Calculated properties

Within r²SCAN, Ti₅VCrBi [Pmm2] is found to have an enthalpy of formation of -0.01 eV per atom. SmCrCoSi₂ [P4/nmm] was studied in r²SCAN, where its enthalpy of formation equals -0.64 eV per atom. Within r²SCAN, FeRuSi [P6̄2m] is found to have an enthalpy of formation of -0.34 eV per atom. NaFeSiBO₆ [P2₁] was studied in r²SCAN, where its enthalpy of formation equals -2.24 eV per atom.